Simulation summary

compound  symmetry  case  functional  AMSET input static dielectric constant ε_0  effective polar phonon energy [meV]
BaCaSn  Pnma, orthorhombic  temperature: 900, bands: hse06, carriers: electrons, doping: 19  phonons at Γ and the response to a field (r2SCAN)  26.0  15
AlSe  P63/mmc  temperature: 600, bands: hse06, carriers: holes, doping: 19  phonons at Γ and the response to a field (r2SCAN+rVV10)  7.6  43
S2SeZn3  Cc, monoclinic  -  phonons at Γ and the response to a field (r2SCAN)  8.9  38